| formula | system | theory | remark | thermochemical threshold energy at 0 K [eV] |
|---|---|---|---|---|
| dissociative ionization of gaseous ScCl3(PH3) to ScCl3⁺ + PH3 + 2e⁻ by electron impact | - | ωB97M-V//ωB97X-D3(BJ) | not checked against measurements | 11.80 |
| gas-phase ion-pair formation e⁻ + Rh(hfac)(cod) → Rh(hfac)⁻ + cod⁺ + e⁻ | cod: 1,5-cyclooctadiene, hfac: hexafluoroacetylacetonato | PBE0-D3(BJ)//ωB97X-D3(BJ) | not checked against measurements; the double hybrid and the other functionals disagree | 10.45 |